First-principles data

| crystal | space group | method | cell volume per atom [Å3/atom] |
|---|---|---|---|
| Ag3Cu2PuO6 | C2/m | r²SCAN | 13.7 |
| Zn2SnS4 | P-42m | r²SCAN | 22.3 |
| LiCeI3 | P21/m | r2SCAN+U | 38.6 |
| Mn21Si2C6 | R3 | r²SCAN | 10.4 |
| BaYPd10 | Pmmm | r²SCAN | 18.5 |
| Cs8Au3Cl4 | C2/m | r2SCAN+rVV10 | 46.5 |
| Ti4Mo2C3S3 | C2/c | r²SCAN | 12.6 |
| YSnOS2 | P4/nmm | r2SCAN+rVV10 | 20.0 |
| Ba2ScGeS5 | Cmc21 | r2SCAN+rVV10 | 25.3 |
| NaLiBe2F6 | C2/c | r²SCAN | 10.9 |
| AlSe | C2/m | r2SCAN+rVV10 | 26.2 |
| La3Ir7Cu2 | R-3m | r²SCAN | 17.9 |